Crystal & Space group & Case & Method & Remark & Formation enthalpy [eV/atom] & experiment \\
\hline
B27-TiB & - & on the r2SCAN structure & RPA & from hcp Ti & -0.84 & formation enthalpy -160.2 kJ/mol, or -0.8302 eV/atom (orthorhombic, 298 K) \\
Hf$_3$Ge$_2$ & P4/mbm, #127 & - & MS2 & - & -0.76 & - \\